Calculated properties

ωB97X-D3(BJ) predicts that gaseous Mo(MeCp)⁻ (septet, anion of: (methylcyclopentadienyl)molybdenum) has a vibrational zero-point energy of 2.985 eV.